{"compound": "GeSi7", "space_group": "P-4m2", "method": "DFT-r2SCAN", "remark": "doubtful", "electron effective mass m* [m0]": 0.29}
{"compound": "ordered Sn0.5Si0.5O2", "space_group": "F-43m", "method": "PBE+U", "electron effective mass m* [m0]": 0.47}
{"compound": "ordered Ga0.8In0.2N", "space_group": "R-3m", "method": "DFT-PBEsol", "electron effective mass m* [m0]": 0.22}
{"compound": "ordered Ba0.5Ca0.5TiO3", "space_group": "Fm-3m", "method": "DFT-PBEsol", "electron effective mass m* [m0]": 0.55}
{"compound": "Cd3HgZn2Te6", "space_group": "P3m1", "system": "at 6 GPa", "method": "SCAN", "electron effective mass m* [m0]": 0.07}
{"compound": "Cs2NaYCl6", "space_group": "Fm-3m", "method": "DFT-PBE", "electron effective mass m* [m0]": 1.69}
{"compound": "Si2GeN4", "space_group": "P2_1/m", "method": "DFT-r2SCAN", "electron effective mass m* [m0]": 0.42}
{"compound": "MgHgZn2Te4", "space_group": "P-4m2", "system": "-0.75% uniaxial strain along [100]", "method": "DFT-PBEsol", "electron effective mass m* [m0]": 0.06}
{"compound": "CdI2-type MgCl2", "system": "+1% biaxial strain in the (0001) plane", "method": "r2SCAN+D3(BJ)", "electron effective mass m* [m0]": 0.38}
{"compound": "10H-ZnS", "system": "+1.5% biaxial strain in the (10-10) plane", "measured": "unstrained ZnS (phase not stated): electron mass 0.27 m_e (300 K, zincblende and wurtzite not distinguished)", "method": "DFT-PBE", "electron effective mass m* [m0]": 0.17}
{"compound": "ordered Hf0.5Ti0.5O2", "space_group": "P2_1/m", "method": "r2SCAN+rVV10", "remark": "doubtful", "electron effective mass m* [m0]": 3.01}
{"compound": "ScInSiGeO7", "space_group": "P1", "system": "+2.4% biaxial strain in the (001) plane, other dimensions held", "method": "DFT-PBEsol", "electron effective mass m* [m0]": 0.42}
{"compound": "K2VNbO6", "space_group": "Pm", "method": "DFT-PBE", "remark": "doubtful", "electron effective mass m* [m0]": 0.61}
{"compound": "SnZnO2", "space_group": "P4mm", "method": "DFT (LDA)", "electron effective mass m* [m0]": 0.46}
{"compound": "La2YAl3O9", "space_group": "P4/mmm", "method": "LAK", "electron effective mass m* [m0]": 0.53}
{"compound": "YBi2O4Cl", "space_group": "P4/mmm", "method": "DFT-PBEsol", "electron effective mass m* [m0]": 0.25}